BaCaZn [P4/mmm] was studied in SevenNet-0 (machine-learned potential), where its C44 equals 6.66 GPa and its Poisson's ratio (Voigt–Reuss–Hill average) equals 0.305. the (11-20) Co2CuNi surface [R3m] (6.2 Å film) was studied in PBEsol, where its mean nearest-neighbour distance equals 2.363 Å, its vertical distance between the film's topmost and bottommost nuclei equals 4.917 Å and its minimum nearest-neighbour distance equals 2.318 Å. Within HSE06, a Cl atom occupying an O lattice site (ClO) (3-fold site) in AuCaO6Pt2 [C2/m] (1 in 18) (remark: doubtful: it includes the strain energy of another functional's geometry) is found to have a ΔE_sub of 1.86 eV. Within LDA, BaIr8P4 [I4/m] is found to have an electronic DOS in a window of about ±0.4 eV centered on the Fermi energy of 0.433 states/eV per atom. Within PBEsol, ordered Cd0.5Hg0.5S [Fdd2] (remark: doubtful: the gap is so narrow that the bands may be inverted) is found to have an electron effective mass m* of 0.03 m0. Within HSE06, CrI3Rb [C2/m] is found to have a total magnetic moment per atom of 0.80 μB per atom. Ga4PtRu2 [I4/mmm] was studied in LDA, where its electronic DOS in a window of about ±0.4 eV centered on the Fermi energy equals 0.430 states/eV per atom. Within rVV10, a nanosheet of zirconium disulfide [R-3m] (2 layers) is found to have an electron affinity χ of 5.53 eV.